- polar o-phase (Pca21) HfO₂ (001) film with 6 layers of metal ions and vacuum on both sides, polar axis ∥ c, H₂O coverage of 3 per 26 Å² cell on each face, face signs from as-cut P: one-shot HSE06 on r2SCAN+rVV10 orbitals and geometries (remark: not checked against measurements) energy of the crystal that it was cut from relative to the bulk monoclinic (P21/c) phase 71.9 meV per cation
- polar o-phase (Pca21) ZrO₂ (001) film with 2 layers of metal ions and vacuum on both sides, [001] polar axis, F⁻ ions added on the positive face and oxygen replaced with fluorine on the negative, 1 per face per 27 Å², face polarity from the unrelaxed cut: r2SCAN on r2SCAN+rVV10 geometries (remark: not checked against measurements) energy of the crystal that it was cut from relative to the bulk monoclinic (P21/c) phase 50.0 meV per cation
- polar o-phase (Pca21) Hf₀.₅Zr₀.₅O₂ (011) film with 8 layers of metal ions and vacuum on both sides, c-axis polarization, Hf and Zr occupying alternate planes, 1×2 lateral cell, adsorbed F⁻ on the positive face and F on O sites on the negative face, each at a coverage of 1 per 75 Å²: one-shot HSE06 on r2SCAN+rVV10 orbitals and geometries (remark: not checked against measurements) energy of the crystal that it was cut from relative to the bulk monoclinic (P21/c) phase 66.1 meV per cation